| compound | case | method | mean Cu-Cl bond length at the interface with the substrate, added-atom bonds only [angstrom] |
|---|---|---|---|
| annealed fcc Cu(111) surface with 4.5 randomly deposited Cl atoms per nm² | mean of 2 samples, 89 Å² surface cell | DFT (r2SCAN) | 2.37 |